Calculated properties

When Ta₆O₅N₂ (I4/mmm, #139) is calculated with HSE06 hybrid DFT, the calculated band gap is 0.00 eV.

We ran r2SCAN meta-GGA on NiGeTe (P2₁3, #198) and found that its calculated band gap is 0.00 eV.

Experiment gives Bi2SrO6 (P-31m) an optical gap of 2.0 eV (diffuse reflectance). When Bi₂SrO₆ (P3̄1m, #162) is calculated with r2SCAN+rVV10, the calculated band gap is 1.77 eV.

We ran HSE06 hybrid DFT on TaCaBaN₃ (C2/c, #15) and found that its calculated band gap is 3.06 eV.

When HfSnO4 (Pmn21) is calculated with HSE06 hybrid DFT, the calculated band gap is 4.11 eV.

When Sn₂Rh₃Ge (P6̄, #174) is calculated with r2SCAN meta-GGA, the calculated band gap is 0.00 eV.

We ran an optimally tuned hybrid on Ca₂Mg₂CN₄ (R3̄m, #166) and found that its calculated band gap is 4.62 eV.

When GeCOF6 (P1) is calculated with HSE06 hybrid DFT, the calculated band gap is 6.91 eV.

We ran DD-RSH-CAM with spin-orbit coupling on BaYAlTiO6 (Cm) and found that its calculated band gap is 4.86 eV.

In the lab, CuAlS2 (chalcopyrite, I-42d) shows a band gap of 3.5 eV (direct). We ran HSE06 hybrid DFT on copper aluminum disulfide (I4̄2d, #122) and found that its calculated band gap is 2.89 eV.

We ran r2SCAN meta-GGA on SnInS₂ (P4/mmm, #123) and found that its calculated band gap is 0.00 eV.

We ran HSE06 hybrid DFT on PdRb₆Ge₄Cl₂₄ (C2/m, #12) and found that its calculated band gap is 2.91 eV.

We ran HSEsol on Bi₄Cu₃La₃ (I4̄3d, #220) and found that its calculated band gap is 0.51 eV.

When Tc₃BaN₆ (P6̄2m, #189) is calculated with r2SCAN meta-GGA, the calculated band gap is 0.00 eV.

We ran HSE06+D3 on ZnCdBaSb₂ (Pnma, #62) and found that its calculated band gap is 0.45 eV.

When SnSr₁₀RbSb₉ (Iba2, #45) is calculated with HSE06 hybrid DFT, the calculated band gap is 1.01 eV.

In experiments on AgSbS2 (C2/c), the band gap is 1.7 eV (miargyrite). When α-silver antimony sulfide (C2/c, #15) is calculated with DD-RSH-CAM with spin-orbit coupling, the calculated band gap is 2.09 eV.

When HfPbF₆ (Cmme, #67) is calculated with r2SCAN meta-GGA, the calculated band gap is 5.71 eV.

We ran HSE06 hybrid DFT on Re₂CaN₄ (Pnnm, #58) and found that its calculated band gap is 0.66 eV.

We ran HSE06 hybrid DFT on Mg2Zn5Al2O14H14Br4Cl2F4 (P1) and found that its calculated band gap is 3.33 eV.

We ran HSE06 hybrid DFT on Se₈S (C2, #5) and found that its calculated band gap is 1.72 eV.

We ran HSE06 hybrid DFT on SnTi₂ZrBa₄O₁₂ (P6₃mc, #186) and found that its calculated band gap is 4.22 eV.

We ran HSE06 hybrid DFT on ordered Hg₀.₂₅Zn₀.₇₅Se (I4̄2m, #121) and found that its calculated band gap is 1.62 eV.

When KMnHTe (P3m1) is calculated with r2SCAN+rVV10, the calculated band gap is 1.89 eV.